compound & symmetry & method & remark & result \\
\hline
Cu$_{2}$CdSiSe$_{3}$S & Cm & r2SCAN & signs depend on the cell's orientation & electrooptic constant r$_{53}$ 0.16 pm/V; electrooptic constant r$_{11}$ 0.15 pm/V; electrooptic constant r$_{62}$ 0.02 pm/V; electrooptic constant r$_{21}$ 0.00 pm/V \\
4H-SnSe2 & P63mc & r²SCAN and r²SCAN+rVV10 & signs depend on the cell's orientation & electrooptic constant r$_{51}$ 2.66 pm/V; electrooptic constant r$_{13}$ 2.05 pm/V; electrooptic constant r$_{33}$ 1.26 pm/V \\
LiZn(CO$_{3}$)(OH) & Pmn2$_{1}$ & r2SCAN & signs depend on the cell's orientation & electrooptic constant r$_{33}$ -3.33 pm/V; electrooptic constant r$_{51}$ -1.98 pm/V; electrooptic constant r$_{42}$ 1.39 pm/V; electrooptic constant r$_{13}$ -0.28 pm/V; electrooptic constant r$_{23}$ -0.09 pm/V \\
Ba$_{2}$BiAlS$_{5}$ & Cmc2$_{1}$ & r²SCAN and r²SCAN+rVV10 & signs depend on the cell's orientation & electrooptic constant r$_{51}$ -4.37 pm/V; electrooptic constant r$_{23}$ -2.66 pm/V; electrooptic constant r$_{33}$ -1.47 pm/V; electrooptic constant r$_{13}$ -0.84 pm/V; electrooptic constant r$_{42}$ -0.80 pm/V \\
TlTbP$_{2}$Se$_{6}$ & P2$_{1}$ & r²SCAN and r²SCAN+rVV10 & signs depend on the cell's orientation & electrooptic constant r$_{41}$ 0.23 pm/V; electrooptic constant r$_{52}$ 0.13 pm/V \\
Sr$_{2}$YAlS$_{5}$ & Cmc2$_{1}$ & r2SCAN & signs depend on the cell's orientation & electrooptic constant r$_{23}$ -1.33 pm/V; electrooptic constant r$_{42}$ -1.22 pm/V; electrooptic constant r$_{33}$ -0.81 pm/V; electrooptic constant r$_{51}$ 0.48 pm/V; electrooptic constant r$_{13}$ 0.44 pm/V \\
Cd$_{3}$BeTe$_{4}$ & I$\bar{4}$2m & r²SCAN and r²SCAN+rVV10 & signs depend on the cell's orientation & electrooptic constant r$_{41}$ 4.09 pm/V; electrooptic constant r$_{63}$ 4.05 pm/V \\
LN-type ZnTiO$_{3}$ & - & r2SCAN & signs depend on the cell's orientation & electrooptic constant r$_{33}$ 24.3 pm/V; electrooptic constant r$_{51}$ 6.13 pm/V; electrooptic constant r$_{13}$ 5.62 pm/V; electrooptic constant r$_{22}$ 0.24 pm/V \\
Al$_{4}$SnO$_{7}$ & Pmn2$_{1}$ & r2SCAN & signs depend on the cell's orientation & electrooptic constant r$_{33}$ -2.07 pm/V; electrooptic constant r$_{42}$ -1.68 pm/V; electrooptic constant r$_{13}$ -1.34 pm/V; electrooptic constant r$_{51}$ -1.33 pm/V; electrooptic constant r$_{23}$ -1.30 pm/V \\
NaSrAs & P$\bar{6}$2m & r²SCAN and r²SCAN+rVV10 & signs depend on the cell's orientation & electrooptic constant r$_{11}$ -2.27 pm/V \\
MgCdO2 & Cm & r2SCAN & signs depend on the cell's orientation & electrooptic constant r$_{42}$ 3.00 pm/V; electrooptic constant r$_{23}$ 2.98 pm/V; electrooptic constant r$_{11}$ -2.59 pm/V; electrooptic constant r$_{31}$ 1.79 pm/V; electrooptic constant r$_{53}$ 1.66 pm/V; electrooptic constant r$_{21}$ 0.88 pm/V \\
Y$_{3}$Si$_{6}$N$_{11}$ & P4bm & r2SCAN & signs depend on the cell's orientation & electrooptic constant r$_{13}$ -1.92 pm/V; electrooptic constant r$_{33}$ -1.48 pm/V; electrooptic constant r$_{51}$ -0.70 pm/V \\
Be1 Hg1 Te2 & Pmc2$_{1}$ & r²SCAN and r²SCAN+rVV10 & signs depend on the cell's orientation & electrooptic constant r$_{33}$ -7.44 pm/V; electrooptic constant r$_{23}$ 5.27 pm/V; electrooptic constant r$_{51}$ 4.73 pm/V; electrooptic constant r$_{42}$ 3.22 pm/V; electrooptic constant r$_{13}$ 2.68 pm/V \\
ordered GeSe$_{0.5}$S$_{1.5}$ & Cm & r²SCAN and r²SCAN+rVV10 & signs depend on the cell's orientation & electrooptic constant r$_{11}$ -0.51 pm/V; electrooptic constant r$_{23}$ -0.28 pm/V; electrooptic constant r$_{33}$ 0.27 pm/V; electrooptic constant r$_{42}$ -0.23 pm/V; electrooptic constant r$_{53}$ -0.12 pm/V; electrooptic constant r$_{51}$ 0.11 pm/V \\
Cd$_{2}$ZnTe$_{2}$Se & Cmc2$_{1}$ & r²SCAN and r²SCAN+rVV10 & signs depend on the cell's orientation & electrooptic constant r$_{33}$ 4.34 pm/V; electrooptic constant r$_{13}$ -2.18 pm/V; electrooptic constant r$_{23}$ -2.15 pm/V; electrooptic constant r$_{42}$ -1.98 pm/V; electrooptic constant r$_{51}$ -1.94 pm/V \\
2H-SiC & P6$_{3}$mc & r2SCAN & signs depend on the cell's orientation & electrooptic constant r$_{33}$ 0.53 pm/V; electrooptic constant r$_{51}$ 0.23 pm/V; electrooptic constant r$_{13}$ 0.09 pm/V \\
AgGaAl4S8 & P-42m & r2SCAN & signs depend on the cell's orientation & electrooptic constant r$_{63}$ 1.35 pm/V; electrooptic constant r$_{41}$ 1.30 pm/V \\
Mg$_{2}$HgCdS$_{4}$ & I$\bar{4}$2m & r2SCAN & signs depend on the cell's orientation & electrooptic constant r$_{41}$ 4.30 pm/V; electrooptic constant r$_{63}$ 3.48 pm/V \\
hexagonal LiIO$_{3}$ & - & r2SCAN & signs depend on the cell's orientation & electrooptic constant r$_{33}$ 7.69 pm/V; electrooptic constant r$_{51}$ 5.07 pm/V; electrooptic constant r$_{13}$ 4.82 pm/V; electrooptic constant r$_{41}$ -0.82 pm/V \\
SrAlSi5O2N7 & P1 & r2SCAN & signs depend on the cell's orientation & electrooptic constant r$_{51}$ 0.35 pm/V; electrooptic constant r$_{13}$ 0.34 pm/V; electrooptic constant r$_{21}$ 0.28 pm/V; electrooptic constant r$_{41}$ 0.21 pm/V; electrooptic constant r$_{53}$ 0.16 pm/V; electrooptic constant r$_{43}$ -0.13 pm/V \\
Ag$_{3}$TaSe$_{3}$S & R3m & r²SCAN and r²SCAN+rVV10 & signs depend on the cell's orientation & electrooptic constant r$_{22}$ -0.45 pm/V; electrooptic constant r$_{33}$ 0.37 pm/V; electrooptic constant r$_{13}$ 0.16 pm/V; electrooptic constant r$_{51}$ -0.04 pm/V \\
KCd(NO$_{2}$)$_{3}$ & R3 & r2SCAN & signs depend on the cell's orientation & electrooptic constant r$_{33}$ 2.58 pm/V; electrooptic constant r$_{13}$ 2.33 pm/V; electrooptic constant r$_{51}$ 1.40 pm/V; electrooptic constant r$_{41}$ -1.37 pm/V; electrooptic constant r$_{22}$ -0.62 pm/V; electrooptic constant r$_{11}$ -0.30 pm/V \\
C2H4AgN5O5 & Cc & r²SCAN and r²SCAN+rVV10 & signs depend on the cell's orientation & electrooptic constant r$_{11}$ 4.32 pm/V; electrooptic constant r$_{53}$ -2.45 pm/V; electrooptic constant r$_{42}$ 2.20 pm/V; electrooptic constant r$_{51}$ 1.90 pm/V; electrooptic constant r$_{31}$ -1.18 pm/V; electrooptic constant r$_{33}$ -1.08 pm/V \\
CaTeO3 & P21 & r2SCAN & signs depend on the cell's orientation & electrooptic constant r$_{32}$ -2.03 pm/V; electrooptic constant r$_{22}$ -1.84 pm/V; electrooptic constant r$_{43}$ -1.27 pm/V; electrooptic constant r$_{41}$ 0.81 pm/V; electrooptic constant r$_{61}$ -0.63 pm/V; electrooptic constant r$_{52}$ 0.39 pm/V \\
TaRhSn & F$\bar{4}$3m & r2SCAN & signs depend on the cell's orientation & electrooptic constant r$_{41}$ -1.91 pm/V \\
CuInSiSe$_{4}$ & I$\bar{4}$ & r²SCAN and r²SCAN+rVV10 & signs depend on the cell's orientation & electrooptic constant r$_{51}$ -3.33 pm/V; electrooptic constant r$_{41}$ -3.27 pm/V; electrooptic constant r$_{13}$ -3.13 pm/V; electrooptic constant r$_{63}$ -2.97 pm/V \\
ZnSe & R3m & r2SCAN & signs depend on the cell's orientation & electrooptic constant r$_{33}$ -2.80 pm/V; electrooptic constant r$_{13}$ 1.35 pm/V; electrooptic constant r$_{51}$ 1.34 pm/V; electrooptic constant r$_{22}$ 0.68 pm/V \\
ordered Mg$_{0.5}$Cd$_{0.5}$Te & P3m1 & r²SCAN and r²SCAN+rVV10 & signs depend on the cell's orientation & electrooptic constant r$_{33}$ 3.02 pm/V; electrooptic constant r$_{22}$ 2.10 pm/V; electrooptic constant r$_{13}$ -1.83 pm/V; electrooptic constant r$_{51}$ -1.68 pm/V \\
Ag$_{3}$SiF$_{7}$ & Cm & r2SCAN & signs depend on the cell's orientation & electrooptic constant r$_{42}$ 0.56 pm/V; electrooptic constant r$_{13}$ -0.40 pm/V; electrooptic constant r$_{62}$ 0.35 pm/V; electrooptic constant r$_{33}$ -0.05 pm/V \\
Cu$_{2}$ZnSiTe$_{2}$Se$_{2}$ & C2 & r2SCAN & signs depend on the cell's orientation & electrooptic constant r$_{61}$ -1.35 pm/V; electrooptic constant r$_{12}$ -1.30 pm/V \\
Ba$_{4}$Ti$_{11}$O$_{26}$ & P1 & r2SCAN & signs depend on the cell's orientation & electrooptic constant r$_{12}$ 0.59 pm/V; electrooptic constant r$_{41}$ -0.41 pm/V; electrooptic constant r$_{63}$ -0.29 pm/V; electrooptic constant r$_{43}$ -0.20 pm/V; electrooptic constant r$_{52}$ 0.17 pm/V; electrooptic constant r$_{62}$ 0.04 pm/V \\
Na$_{3}$SbO$_{3}$ & I$\bar{4}$3m & r2SCAN & signs depend on the cell's orientation & electrooptic constant r$_{41}$ 0.40 pm/V \\